First-principles data

As2 Ba1 Hf1 O8 (C2/m), conduction electrons by HSE06 + SOC => Seebeck coefficient at 300 K (doping 1e+18 per cm³) -436 μV/K, Seebeck coefficient at 300 K (doping 1e+19 per cm³) -252 μV/K, Seebeck coefficient at 300 K (doping 1e+20 per cm³) -136 μV/K, Seebeck coefficient at 300 K (doping 1e+21 per cm³) -37 μV/K
Ag3 O1 (P-31m), hole-type charge carriers by HSE06 + SOC => Seebeck coefficient at 300 K (doping 1e+18 per cm³) -111 μV/K, Seebeck coefficient at 300 K (doping 1e+19 per cm³) -79 μV/K, Seebeck coefficient at 300 K (doping 1e+20 per cm³) 131 μV/K, Seebeck coefficient at 300 K (doping 1e+21 per cm³) 53 μV/K
double perovskite Ba2LuSbO6, hole-type charge carriers by r2SCAN + SOC => Seebeck coefficient at 300 K (doping 1e+18 per cm³) 797 μV/K, Seebeck coefficient at 300 K (doping 1e+19 per cm³) 599 μV/K, Seebeck coefficient at 300 K (doping 1e+20 per cm³) 400 μV/K, Seebeck coefficient at 300 K (doping 1e+21 per cm³) 204 μV/K
ordered W0.5Mo0.5O3 (R3m), conduction electrons by HSE06 + SOC => Seebeck coefficient at 300 K (doping 1e+18 per cm³) -607 μV/K, Seebeck coefficient at 300 K (doping 1e+19 per cm³) -409 μV/K, Seebeck coefficient at 300 K (doping 1e+20 per cm³) -211 μV/K, Seebeck coefficient at 300 K (doping 1e+21 per cm³) -71 μV/K
Ag1 Pr1 Sn1 (P6_3mc), conduction electrons by HSE06 => Seebeck coefficient at 300 K (doping 1e+18 per cm³) -17 μV/K, Seebeck coefficient at 300 K (doping 1e+19 per cm³) -17 μV/K, Seebeck coefficient at 300 K (doping 1e+20 per cm³) -18 μV/K, Seebeck coefficient at 300 K (doping 1e+21 per cm³) -19 μV/K
In2 O6 Te1 (P321), hole-type charge carriers by r2SCAN + SOC (remark: The holes are so heavy that they may hop rather than move in bands, which the calculation assumes) => Seebeck coefficient at 300 K (doping 1e+18 per cm³) 788 μV/K, Seebeck coefficient at 300 K (doping 1e+19 per cm³) 589 μV/K, Seebeck coefficient at 300 K (doping 1e+20 per cm³) 392 μV/K, Seebeck coefficient at 300 K (doping 1e+21 per cm³) 198 μV/K
Ag1 F1 S1 Sr1 (P4/nmm), hole-type charge carriers by HSE06 + SOC => Seebeck coefficient at 300 K (doping 1e+18 per cm³) 644 μV/K, Seebeck coefficient at 300 K (doping 1e+19 per cm³) 446 μV/K, Seebeck coefficient at 300 K (doping 1e+20 per cm³) 249 μV/K, Seebeck coefficient at 300 K (doping 1e+21 per cm³) 70 μV/K
Al1 O6 Sb1 Zr1 (P4_2nm), hole-type charge carriers by HSE06 + SOC => Seebeck coefficient at 300 K (doping 1e+18 per cm³) 560 μV/K, Seebeck coefficient at 300 K (doping 1e+19 per cm³) 363 μV/K, Seebeck coefficient at 300 K (doping 1e+20 per cm³) 176 μV/K, Seebeck coefficient at 300 K (doping 1e+21 per cm³) 49 μV/K